Simulation summary

## Pt3Ni(110) surface (Pmmm, no. 47), 6.6 Å film
DFT (LDA) results
remark: doubtful: it includes the strain energy of another functional's geometry
surface energy γ: 2.40 J m-2